{"formula": "amorphous-phase InGaZnO4", "case": "In atom (neighbours O at 2.09, 2.10, 2.12, 2.13 and 2.22 Å; nearest metal Zn at 2.91 Å; 5.07 Å from the defect) at an O vacancy holding one H (charge 0; as H on metal; the missing O was bonded to 1 Ga and 2 Zn; nearest metals Ga at 1.9 Å, Zn at 1.9 Å, Zn at 2.2 Å, Zn at 3.4 Å and Ga at 3.8 Å)", "xc": "LAK on r2SCAN geometries", "remark": "not checked against measurements; a learned potential made the glass; it may ionize in a larger cell; the isotropic part lacks core polarization; this form is never the stable one in HSE06", "isotropic ¹¹⁵In hyperfine coupling [MHz]": 184, "principal ¹¹⁵In hyperfine value (smallest in size) [MHz]": 181, "principal ¹¹⁵In hyperfine value (middle in size) [MHz]": 181, "principal ¹¹⁵In hyperfine value (largest in size) [MHz]": 191}
{"formula": "amorphous In-Ga-O with In:Ga = 1:2", "case": "In atom (neighbours O at 2.09, 2.10, 2.14, 2.26 and 2.35 Å; nearest metal Ga at 3.08 Å; 2.47 Å from the defect) at an O vacancy holding one H (charge 0; as H on metal; the missing O was bonded to 1 In and 2 Ga; nearest metals Ga at 1.8 Å, Ga at 1.9 Å, In at 2.5 Å, In at 3.3 Å and Ga at 3.4 Å)", "xc": "r²SCAN", "remark": "not checked against measurements; a learned potential made the glass; this method's Ga and In couplings were 30 to 70% too small in two measured radicals; the isotropic part lacks core polarization; this form is never the stable one in HSE06", "isotropic ¹¹⁵In hyperfine coupling [MHz]": 632, "principal ¹¹⁵In hyperfine value (smallest in size) [MHz]": 595, "principal ¹¹⁵In hyperfine value (middle in size) [MHz]": 598, "principal ¹¹⁵In hyperfine value (largest in size) [MHz]": 705}
{"formula": "amorphous InGaZnO_x (In/Ga/Zn molar ratio 4/1/1)", "case": "In atom (neighbours O at 2.04, 2.09, 2.12, 2.16 and 2.37 Å; nearest metal In at 2.98 Å; 2.83 Å from the defect) at an O vacancy holding one H (charge 0; as H on metal; the missing O was bonded to 3 In; nearest metals In at 1.9 Å, In at 2.3 Å, In at 2.8 Å, In at 3.1 Å and Ga at 3.1 Å)", "xc": "LAK on r2SCAN geometries", "remark": "not checked against measurements; a learned potential made the glass; the structure isn't a minimum in HSE06; the isotropic part lacks core polarization; this form is never the stable one in HSE06", "isotropic ¹¹⁵In hyperfine coupling [MHz]": 107, "principal ¹¹⁵In hyperfine value (smallest in size) [MHz]": 102, "principal ¹¹⁵In hyperfine value (middle in size) [MHz]": 104, "principal ¹¹⁵In hyperfine value (largest in size) [MHz]": 116}
{"formula": "amorphous In-Ga-Zn oxide (In:Ga:Zn = 2:1:3)", "case": "In atom (neighbours O at 2.11, 2.20, 2.20, 2.26, 2.31 and 2.34 Å; nearest metal Zn at 3.20 Å; 4.17 Å from the defect) at an O vacancy with one H 2.9 Å away (charge 0; as H on metal; the missing O was bonded to 3 In; the metals nearest to the vacant site are In at 2.1 Å, In at 2.5 Å, In at 2.6 Å, Ga at 2.7 Å and Ga at 3.1 Å)", "xc": "r²SCAN", "remark": "not checked against measurements; a learned potential made the glass; the structure isn't a minimum in HSE06; it may ionize in a larger cell; this method's Ga and In couplings were 30 to 70% too small in two measured radicals; the isotropic part lacks core polarization; this form is never the stable one in HSE06", "isotropic ¹¹⁵In hyperfine coupling [MHz]": 164, "principal ¹¹⁵In hyperfine value (smallest in size) [MHz]": 162, "principal ¹¹⁵In hyperfine value (middle in size) [MHz]": 162, "principal ¹¹⁵In hyperfine value (largest in size) [MHz]": 168}
{"formula": "amorphous In-Ga-O with In:Ga = 1:1", "case": "In atom (neighbours O at 2.06, 2.10, 2.16, 2.22 and 2.29 Å; nearest metal Ga at 2.84 Å; 2.72 Å from the defect) at an O vacancy holding one H (charge 0; as H on metal; the missing O was bonded to 3 In and 1 Ga; nearest metals Ga at 1.7 Å, In at 2.2 Å, In at 2.7 Å, In at 2.8 Å and Ga at 3.5 Å)", "xc": "LAK on r2SCAN geometries", "remark": "not checked against measurements; a learned potential made the glass; the isotropic part lacks core polarization; this form is never the stable one in HSE06", "isotropic ¹¹⁵In hyperfine coupling [MHz]": 623, "principal ¹¹⁵In hyperfine value (smallest in size) [MHz]": 584, "principal ¹¹⁵In hyperfine value (middle in size) [MHz]": 592, "principal ¹¹⁵In hyperfine value (largest in size) [MHz]": 693}